Computed values

With transition-state theory on r2SCAN+rVV10, we obtain for one adsorbed Ge atom on the bare (110) surface of GaAs (remark: this method missed its lab check on barriers) a Γ_hop per path in the second easiest direction at 25 °C of 2.8e-05 s⁻¹, a Γ_hop per path in the second easiest direction at 100 °C of 0.068 s⁻¹, a Γ_hop per path in the second easiest direction at 250 °C of 500 s⁻¹ and a Γ_hop per path in the second easiest direction at 400 °C of 69000 s⁻¹. Calculations on one adsorbed Si atom on the bare (110) surface of RuO2 with transition-state theory on r2SCAN+rVV10 with rev-vdW-DF2's prefactor (remark: this method missed its lab check on barriers; the slab's magnetism may be an artefact) yield a Γ_hop per path in the second easiest direction at 25 °C of 2.5e-13 s⁻¹, a Γ_hop per path in the second easiest direction at 100 °C of 2.9e-08 s⁻¹, a Γ_hop per path in the second easiest direction at 250 °C of 0.016 s⁻¹ and a Γ_hop per path in the second easiest direction at 400 °C of 26 s⁻¹. Calculations on one adsorbed In atom on the bare (10-10) surface of GaN with transition-state theory on PBEsol (remark: the same calculation in r2SCAN+rVV10 missed its lab check on barriers; the prefactor is assumed, and may be tenfold off) yield a Γ_hop per path in the second easiest direction at 25 °C of 0.10 s⁻¹, a Γ_hop per path in the second easiest direction at 100 °C of 74 s⁻¹, a Γ_hop per path in the second easiest direction at 250 °C of 150000 s⁻¹ and a Γ_hop per path in the second easiest direction at 400 °C of 1.1e+07 s⁻¹. Calculations on a lone Ag ad-atom on W(100) with transition-state theory on r2SCAN+rVV10 (remark: this method missed its lab check on barriers; the slab's magnetism may be an artefact) yield a Γ_hop per path in the second easiest direction at 25 °C of 14000 s⁻¹, a Γ_hop per path in the second easiest direction at 100 °C of 570000 s⁻¹, a Γ_hop per path in the second easiest direction at 250 °C of 4e+07 s⁻¹ and a Γ_hop per path in the second easiest direction at 400 °C of 4.2e+08 s⁻¹. With transition-state theory on rev-vdW-DF2 with r2SCAN+rVV10's prefactor, we obtain for a single Au adatom on bare InP(110) (remark: the same calculation in r2SCAN+rVV10 missed its lab check on barriers) a Γ_hop per path in the second easiest direction at 25 °C of 0.0037 s⁻¹, a Γ_hop per path in the second easiest direction at 100 °C of 3.4 s⁻¹, a Γ_hop per path in the second easiest direction at 250 °C of 7900 s⁻¹ and a Γ_hop per path in the second easiest direction at 400 °C of 580000 s⁻¹.